Simulation summary

## In6AlN7 (R3m), Ge on the N site (Ge_N) (site 5 of 7), dopant: Ge, 3.57%
vdW-DF-cx results
remark: doubtful: the moment doesn't fit the electron count, so bands are partly filled on this k-mesh
net magnetic moment of the simulation cell (spin only): 0.556 μB
highest spin magnetic moment among all atomic sites: 0.182 μB

## Zr3GeO8 (I-42m), Mo on the Zr site (Mo_Zr) (8-fold site), 1 in every 6 substituted
vdW-DF-C09 results
net magnetic moment of the simulation cell (spin only): 2 μB
highest spin magnetic moment among all atomic sites: 1.558 μB

## cadmium indate (I41/amd), vanadium on the In site, 1 in every 8 substituted
GGA-PBEsol results
remark: doubtful: the moment doesn't fit the electron count, so bands are partly filled on this k-mesh
net magnetic moment of the simulation cell (spin only): 1.669 μB
highest spin magnetic moment among all atomic sites: 1.339 μB

## MgPt2Ni (P4/mmm), neutral Mg-site vacancy (V_Mg), 32-atom supercell
GGA-PBEsol results
remark: doubtful
net magnetic moment of the simulation cell (spin only): 5.326 μB

## CsAlTe3 (P21/c), neutral antisite Te on the Al sublattice (Te_Al), 40-atom supercell
r²SCAN results
net magnetic moment of the simulation cell (spin only): 1.005 μB
highest spin magnetic moment among all atomic sites: 0.185 μB

## RbBeF3 (P212121), neutral F vacancy (site 3 of 3), 40-atom cell
r²SCAN+rVV10 results
net magnetic moment of the simulation cell (spin only): 1 μB
highest spin magnetic moment among all atomic sites: 0.066 μB

## Cs2TeCl4Br2 (I4/mmm), neutral Br-site vacancy (V_Br), 36-atom supercell
TASK results
net magnetic moment of the simulation cell (spin only): 0.990 μB
highest spin magnetic moment among all atomic sites: 0.400 μB

## CoPt3 (Pm-3m), Rh on the Co site (Rh_Co), 1 in every 8 substituted
r²SCAN+rVV10 results
remark: doubtful
net magnetic moment of the simulation cell (spin only): 20.09 μB

## Nb2Si25C27 (I-4m2), intermediate pair configuration
MS-B86bl results
remark: doubtful: the moment doesn't fit the electron count, so bands are partly filled on this k-mesh
net magnetic moment of the simulation cell (spin only): 0.661 μB
highest spin magnetic moment among all atomic sites: 0.208 μB

## B4 magnesium selenide, Ir on the Mg site (Ir_Mg), 1 in every 36 substituted
mBEEF results
net magnetic moment of the simulation cell (spin only): 2.994 μB
highest spin magnetic moment among all atomic sites: 1.822 μB

## HgZn2Se2Te (P3m1), Fe on the Zn site (Fe_Zn) (next to 4 Se), 1 in every 8 substituted
r²SCAN+rVV10 results
remark: doubtful: the run may have ended in a false, metastable or unconverged electronic or spin state
net magnetic moment of the simulation cell (spin only): 4.041 μB

## Sn2Ge3SiN8 (R3m), neutral Sn-site vacancy (V_Sn) (4-fold site), 28-atom supercell
r²SCAN+D3(BJ) results
net magnetic moment of the simulation cell (spin only): 4 μB
highest spin magnetic moment among all atomic sites: 0.688 μB